Computed values

* Σ39 (752)[-111] symmetric tilt grain boundary in fcc Cu: GGA-PBEsol (remark: the same calculation in r2SCAN missed its lab check) σGB (grain boundary energy) 1.006 J/m²
* the Σ3 (22-1)/(001)[1-10] asymmetric tilt grain boundary in CsCl-type NiAl: r²SCAN (remark: not checked against measurements) grain boundary formation energy 0.659 J/m², excess volume per area, ΔV/A 0.25 Å